Computed values

Crystal	Case	Theory	On-site force constant of Sb (softest direction) [eV/Å²]	On-site force constant of Sb (intermediate direction) [eV/Å²]	On-site force constant of Sb (stiffest direction) [eV/Å²]
ZnO	Sb replacing Zn (Sb(Zn)), +2 charge state with 1 unpaired e⁻	HSE06	24.7	27.0	27.0